{"compound": "tetragonal CaSrSi", "space_group": "No. 131", "method": "PBEsol", "bulk elastic modulus [GPa]": 34}
{"compound": "RbMg3ZnPAs2", "space_group": "Pmm2", "method": "LAK", "formation energy per atom [eV per atom]": -0.7}
{"compound": "triclinic Pd2P4S5O7", "space_group": "No. 1", "method": "WC", "remark": "doubtful: it includes the strain energy of another functional's geometry", "formation energy per atom [eV per atom]": -1.1}
{"compound": "monoclinic TaBiBa2O6", "system": "+2% uniaxial strain along [001]", "method": "PBEsol", "ε(0)": 93}